Simulation summary

When rhombohedral ZnGaPS [R3m] is calculated with the study of doping limits (r2SCAN+rVV10, against HSE06's band edges), the E$_{C}$ − E$_{F}$ at the n-type doping limit is 0.72 eV and the higher of the two doping limits, each measured into the gap from its band edge is 0.72 eV.